Formula & Space group & Case & Functional & Remark & Surface energy σ [J/m^2] \\
\hline
(100)-oriented monoclinic Zr3Hf2C5 surface & C2/m & t_film = 19.0 Å & r²SCAN+SOC & doubtful: it includes the strain energy of another functional's geometry & 3.9 \\